Calculated properties

PdAuPb8 (C222) | PET-MAD-S 1.6 (machine-learned potential) (remark: doubtful: the cell and its end members may not have kept one structure) | mixing enthalpy with respect to Ccce AuPb₄ and Ccce PdPb₄ -3.181 meV per atom